europium(III) oxyiodide in No. 129 by r²SCAN => theoretical density 6.33 g/cm^3, formation energy ΔEcp relative to the most competing phases -77 meV per atom, cohesive energy 4.58 eV atom⁻¹, DOS(EF) 0.73 per eV per atom
NaH2BS3O12 in C2 by r2SCAN+rVV10 => theoretical density 1.99 g/cm^3, formation energy ΔEcp relative to the most competing phases 33 meV per atom, cohesive energy 4.48 eV atom⁻¹